First-principles data

r2SCAN gives MgAl2O4 [Fd-3m] (spinel structure, in shear on (111) along [1-10], other stresses relaxed) an Al-O bond length (most elongated bond of this type) under a shear strain of 17.5% of 2.015 angstrom, an Al-O bond length (most elongated bond of this type) under a shear strain of 21% of 2.038 angstrom and an Al-O bond length (most elongated bond of this type) under a shear strain of 24.5% of 2.067 angstrom.